DFT results

transition-state theory on r²SCAN+rVV10 predicts that tricarbonyl(trimethylenemethane)ruthenium adsorbed on a full inhibitor layer of (3-aminopropyl)triethoxysilane (bound by APTES + H* → SiC7H18NO2* + C2H6O; 1.4 per nm²), less one molecule per cell, on amorphous SiO2 with 4.1 OH per nm² (1.45 nm² cell, gas at 10 Pa) (remark: not checked against measurements; one patch of a glass that a learned potential made; the slab has a lower form; with estimated vibrations) has a log10 of the equilibrium site occupancy (fraction of sites) by the intact molecule at 250 °C, neglecting reactions of -6.9.